Calculated properties

one He atom on free-standing graphene with a divacancy whose 4 rim atoms are replaced by O | RPBE-D3(0) on r2SCAN+rVV10 geometries (remark: r2SCAN+rVV10 missed its lab check on the few such cases measured; partly strain, at r2SCAN+rVV10's lattice constant) | energy at the translocation transition state relative to the isolated gas species and membrane 1.53 eV | permeation barrier from the physisorbed state 1.56 eV
one HF molecule on free-standing monolayer 1H-WSe2 with two Se vacancies, one in each face and as close as they can be | r2SCAN+rVV10 (remark: r2SCAN+rVV10 missed its lab check on the few such cases measured; one such state, which may not be the lowest) | energy relative to the free gas (dissociated and chemisorbed) -0.82 eV
one Ar atom on free-standing monolayer 1H-MoS2 with one Mo vacancy | rev-vdW-DF2 on r2SCAN+rVV10 geometries (remark: r2SCAN+rVV10 missed its lab check on the few such cases measured; partly strain, at r2SCAN+rVV10's lattice constant) | energy at the translocation transition state relative to the isolated gas species and membrane 4.10 eV
one H2 molecule on free-standing pristine monolayer InSe | r2SCAN+rVV10 (remark: r2SCAN+rVV10 missed its lab check on the few such cases measured) | energy at the translocation transition state relative to the isolated gas species and membrane 1.70 eV | adsorption energy E_ads in the physisorbed state (negative when bound) -0.032 eV | energy in the potential well inside the pore with respect to the isolated gas species 0.54 eV | permeation barrier from the physisorbed state 1.73 eV | overall translocation barrier relative to the in-pore binding site 1.15 eV